Calculated properties

LiAg, (110)-oriented film, about 11 Å thick, with Gd for the outermost Li | PBEsol | largest spin moment on one atom 7.180 μB
trigonal Mg2SnZn3S3Se3 in P31m, no. 157, As_{Se}, 1 in 9 | HSE06 | largest spin moment on one atom 0.187 μB